{"compound": "Np₃O₁₂Rb₄Sr", "space_group": "Im3̄m", "method": "DFT (r2SCAN)", "formation energy [eV/atom]": -2.9}
{"compound": "CaO₄Rh₂", "space_group": "Fd3̄m", "method": "DFT (r2SCAN)", "formation energy [eV/atom]": -1.6}
{"compound": "ordered Mg₀.₅Zn₂.₅Zr₂", "space_group": "P4/mmm", "method": "DFT (r2SCAN)", "formation energy [eV/atom]": -0.3}
{"compound": "Ba₃BeN₂O", "space_group": "P4/mmm", "method": "DFT (r2SCAN)", "formation energy [eV/atom]": -1.4}
{"compound": "Cl₅K₂LiSn", "space_group": "Cmc2₁", "method": "r2SCAN+rVV10", "formation energy [eV/atom]": -1.8}
{"compound": "In₂NOY₆", "space_group": "Fm3̄m", "method": "DFT (r2SCAN)", "formation energy [eV/atom]": -1.4}
{"compound": "CuLa₄Pd₃", "space_group": "Pmm2", "method": "DFT (r2SCAN)", "formation energy [eV/atom]": -0.7}
{"compound": "ordered HgTe₀.₅Se₀.₅", "space_group": "R3m", "method": "r2SCAN+rVV10", "formation energy [eV/atom]": -0.2}
{"compound": "AcNp₃O₁₂Tl₂", "space_group": "R3̄m", "method": "DFT (r2SCAN)", "formation energy [eV/atom]": -2.7}
{"compound": "Cl₈NpRb₂", "space_group": "P1̄", "method": "r2SCAN+rVV10", "formation energy [eV/atom]": -1.9}
{"compound": "Cu₃O₁₂Pd₄Y", "space_group": "Im3̄", "method": "DFT (r2SCAN)", "formation energy [eV/atom]": -1.0}
{"compound": "Ag₂Ga₂Mg", "space_group": "I4/mmm", "method": "DFT (r2SCAN)", "formation energy [eV/atom]": 0.0}
{"compound": "Hf2PdCu3", "space_group": "P4mm", "method": "DFT (r2SCAN)", "formation energy [eV/atom]": -0.3}
{"compound": "F₈MnY₂", "space_group": "C2/m", "method": "r2SCAN+U", "formation energy [eV/atom]": -4.0}
{"compound": "CaCoLa", "space_group": "P3̄m1", "method": "DFT (r2SCAN)", "formation energy [eV/atom]": 0.0}
{"compound": "F₈Mn₂Sn", "space_group": "C2/m", "method": "r2SCAN+U", "formation energy [eV/atom]": -2.8}
{"compound": "Ni2RhInB", "space_group": "P4/mmm", "method": "DFT (r2SCAN)", "formation energy [eV/atom]": -0.3}
{"compound": "Ag₆In₂Sn", "space_group": "P1̄", "method": "DFT (r2SCAN)", "formation energy [eV/atom]": 0.0}
{"compound": "Ba2PtGa7", "space_group": "P-4m2", "method": "DFT (r2SCAN)", "formation energy [eV/atom]": -0.6}
{"compound": "Ca₆O₈Pu", "space_group": "Fm3̄m", "method": "DFT (r2SCAN)", "formation energy [eV/atom]": -3.2}
{"compound": "Rb₃Se₄V", "space_group": "I4̄3m", "method": "r2SCAN+rVV10", "formation energy [eV/atom]": -1.2}
{"compound": "MnS₂Sc₂Se₂", "space_group": "Cm", "method": "DFT (r2SCAN)", "formation energy [eV/atom]": -1.8}
{"compound": "Mg₉YZn₂", "space_group": "I4₁/amd", "method": "DFT (r2SCAN)", "formation energy [eV/atom]": -0.1}
{"compound": "CoGeRuSc", "space_group": "F4̄3m", "method": "DFT (r2SCAN)", "formation energy [eV/atom]": -0.5}
{"compound": "YAgO2", "space_group": "Pnma", "method": "DFT (r2SCAN)", "formation energy [eV/atom]": -2.4}
{"compound": "IrLaSb", "space_group": "I4₁md", "method": "r2SCAN+rVV10", "formation energy [eV/atom]": -1.0}
{"compound": "ordered Mg₀.₅Zn₀.₅Au₇", "space_group": "P4/mmm", "method": "DFT (r2SCAN)", "formation energy [eV/atom]": -0.1}
{"compound": "CsIOF4", "space_group": "Pnma", "method": "DFT (r2SCAN)", "formation energy [eV/atom]": -1.9}
{"compound": "Al₃Cr₄", "space_group": "I4/mmm", "method": "DFT (r2SCAN)", "formation energy [eV/atom]": -0.1}
{"compound": "F₇PbY", "space_group": "P2₁", "method": "DFT (r2SCAN)", "formation energy [eV/atom]": -3.1}
{"compound": "F₂Hg₃O₂", "space_group": "P2₁/c", "method": "DFT (r2SCAN)", "formation energy [eV/atom]": -0.9}
{"compound": "sodium vanadium jarosite (H₆NaO₁₄S₂V₃)", "method": "r2SCAN+U", "formation energy [eV/atom]": -1.8}